Simulation summary

cubic LaYIn2 in Fm-3m, No. 225 by DFT (r2SCAN) -> mean atomic volume 28.7 A^3/atom
monoclinic Nb2V4Si3C3 in C2/c, No. 15 by DFT (r2SCAN) -> mean atomic volume 12.0 A^3/atom
tetragonal AuAlBi in P4/nmm, No. 129 by DFT (r2SCAN) -> mean atomic volume 22.0 A^3/atom
monoclinic Sr2PdSi2 in C2/m, No. 12 by DFT (r2SCAN) -> mean atomic volume 25.1 A^3/atom
tetragonal YCu4 in I4/mmm, No. 139 by DFT (r2SCAN) -> mean atomic volume 15.2 A^3/atom
orthorhombic Na2TmWO4(PO4) in Ibca, No. 73 by DFT (r2SCAN) -> mean atomic volume 14.0 A^3/atom
Nb2CuGa3 in P63/mmc by DFT (r2SCAN) -> mean atomic volume 14.8 A^3/atom
orthorhombic Sm2Pt3Ge5 in Ibam, No. 72 by DFT (r2SCAN) -> mean atomic volume 18.9 A^3/atom
Y4RhCl5 in C2/m by r2SCAN+rVV10 -> mean atomic volume 26.9 A^3/atom
rhombohedral Y5Sc3Se8 in R-3m, No. 166 by DFT (r2SCAN) -> mean atomic volume 22.6 A^3/atom
YBiS3 in P21/m by r2SCAN+rVV10 -> mean atomic volume 25.8 A^3/atom
monoclinic V4Cr2Ga3C3 in C2/c, No. 15 by DFT (r2SCAN) -> mean atomic volume 11.7 A^3/atom
K2NpIr3O12 in R-3m by DFT (r2SCAN) -> mean atomic volume 15.1 A^3/atom
monoclinic Mn3Fe3(PO4)4 in P21, No. 4 by r2SCAN+U -> mean atomic volume 11.9 A^3/atom
tetragonal Mg3MoPd12 in P4/mmm, No. 123 by DFT (r2SCAN) -> mean atomic volume 15.1 A^3/atom
Sr2Ni4SbAs3 in P-4m2 by DFT (r2SCAN) -> mean atomic volume 18.0 A^3/atom